{"formula": "AgGa₂Al₃(010) surface", "sg": "C2/m", "case": "8.7 Å film", "xc": "DFT-PBEsol", "remark": "doubtful", "density of electronic states g(E) within roughly 0.2 eV on either side of the Fermi level [states/eV per atom]": 0.332}
{"formula": "Co₄CuGa₅(110) surface", "sg": "P4/mmm", "case": "6.0 Å film", "xc": "DFT-PBEsol", "density of electronic states g(E) within roughly 0.2 eV on either side of the Fermi level [states/eV per atom]": 0.786, "degree of spin polarisation around EF [%]": -16.75, "maximum local spin moment [μB]": 0.313}
{"formula": "Ta₃Mo(100) surface", "sg": "P4/nmm", "case": "9.7 Å film", "xc": "DFT-HSE06", "density of electronic states g(E) within roughly 0.2 eV on either side of the Fermi level [states/eV per atom]": 0.856}
{"formula": "AuCuZn₂(100) surface", "sg": "Pmmn", "case": "11.0 Å film", "xc": "DFT-PBEsol", "density of electronic states g(E) within roughly 0.2 eV on either side of the Fermi level [states/eV per atom]": 0.337}
{"formula": "Mn2Al3Si2", "sg": "Cm", "xc": "DFT-PBEsol", "density of electronic states g(E) within roughly 0.2 eV on either side of the Fermi level [states/eV per atom]": 0.575, "degree of spin polarisation around EF [%]": -17.02, "maximum local spin moment [μB]": 0.137}
{"formula": "Nb₅Ir₄Rh(101) surface", "sg": "P4/mmm", "case": "11.2 Å film", "xc": "SG4", "density of electronic states g(E) within roughly 0.2 eV on either side of the Fermi level [states/eV per atom]": 0.819}
{"formula": "HfZrRuCo", "sg": "F-43m", "xc": "DFT-r2SCAN", "density of electronic states g(E) within roughly 0.2 eV on either side of the Fermi level [states/eV per atom]": 0.407, "mean carrier speed at the Fermi energy [10⁵ m/s]": 4.509, "degree of spin polarisation around EF [%]": 56.02, "maximum local spin moment [μB]": 1.453}
{"formula": "Cu₂ZnAl₂", "sg": "Pmmn", "xc": "DFT-r2SCAN", "density of electronic states g(E) within roughly 0.2 eV on either side of the Fermi level [states/eV per atom]": 0.221}
{"formula": "ZrTaC2", "sg": "C2/m", "case": "(010) surface, 8.0 Å film", "xc": "DFT-PBEsol", "density of electronic states g(E) within roughly 0.2 eV on either side of the Fermi level [states/eV per atom]": 0.359}
{"formula": "Sc₃Rh₂Ag(110) surface", "sg": "P4/mmm", "case": "9.0 Å film", "xc": "DFT-HSE06", "density of electronic states g(E) within roughly 0.2 eV on either side of the Fermi level [states/eV per atom]": 0.531}
{"formula": "IrCo₂Al(110) surface", "sg": "P4/mmm", "case": "7.4 Å film", "xc": "DFT-r2SCAN", "remark": "doubtful", "density of electronic states g(E) within roughly 0.2 eV on either side of the Fermi level [states/eV per atom]": 0.783}
{"formula": "LaRhGa3", "sg": "I4mm", "case": "(100) surface, 8.6 Å film", "xc": "HISS", "density of electronic states g(E) within roughly 0.2 eV on either side of the Fermi level [states/eV per atom]": 0.409}
{"formula": "L12 PtNi₃(311) surface", "case": "5.4 Å film", "xc": "DFT-HSE06", "density of electronic states g(E) within roughly 0.2 eV on either side of the Fermi level [states/eV per atom]": 0.253, "degree of spin polarisation around EF [%]": -15.12, "maximum local spin moment [μB]": 1.286}
{"formula": "HfTaNb", "sg": "I4mm", "case": "(100) surface, 8.4 Å film", "xc": "DFT-r2SCAN", "density of electronic states g(E) within roughly 0.2 eV on either side of the Fermi level [states/eV per atom]": 1.187}
{"formula": "ScAuSi(11-20) surface", "sg": "P-6m2", "case": "8.4 Å film", "xc": "r2SCAN+rVV10", "density of electronic states g(E) within roughly 0.2 eV on either side of the Fermi level [states/eV per atom]": 0.502}
{"formula": "ScAlGe", "sg": "C2/m", "case": "(100) surface, 8.2 Å film", "xc": "DFT-HSE06", "density of electronic states g(E) within roughly 0.2 eV on either side of the Fermi level [states/eV per atom]": 0.344}
{"formula": "MnNi₂Zn", "sg": "Fm-3m", "xc": "PBEsol+SOC", "density of electronic states g(E) within roughly 0.2 eV on either side of the Fermi level [states/eV per atom]": 0.661, "maximum local spin moment [μB]": 3.333, "largest orbital moment magnitude on any atom [μB]": 0.031}
{"formula": "LaZrPd2", "sg": "P4/mmm", "case": "(110) surface, 7.1 Å film", "xc": "DFT-r2SCAN", "remark": "doubtful", "density of electronic states g(E) within roughly 0.2 eV on either side of the Fermi level [states/eV per atom]": 0.663}
{"formula": "NiAgIn₂(010) surface", "sg": "Imm2", "case": "10.8 Å film", "xc": "DFT (LDA)", "density of electronic states g(E) within roughly 0.2 eV on either side of the Fermi level [states/eV per atom]": 0.455}
{"formula": "In3Se2S2", "sg": "C2/m", "case": "(001) surface, 6.6 Å film", "xc": "MS-B86bl", "density of electronic states g(E) within roughly 0.2 eV on either side of the Fermi level [states/eV per atom]": 0.262}
{"formula": "Zr₄GaSi(101) surface", "sg": "P4/mcc", "case": "8.3 Å film", "xc": "DFT-PBEsol", "density of electronic states g(E) within roughly 0.2 eV on either side of the Fermi level [states/eV per atom]": 0.944}
{"formula": "Y₆MnSn₂(10-10) surface", "sg": "P-62m", "case": "7.0 Å film", "xc": "DFT-r2SCAN", "density of electronic states g(E) within roughly 0.2 eV on either side of the Fermi level [states/eV per atom]": 0.604, "degree of spin polarisation around EF [%]": -63.86, "maximum local spin moment [μB]": 4.064}
{"formula": "Nb₂Rh", "sg": "I4/mcm", "xc": "r2SCAN-L", "density of electronic states g(E) within roughly 0.2 eV on either side of the Fermi level [states/eV per atom]": 0.840}
{"formula": "Ni7Cu3", "sg": "C2/m", "case": "(110) surface, 10.1 Å film", "xc": "r2SCAN+rVV10", "density of electronic states g(E) within roughly 0.2 eV on either side of the Fermi level [states/eV per atom]": 0.891, "degree of spin polarisation around EF [%]": -61.94, "maximum local spin moment [μB]": 0.848}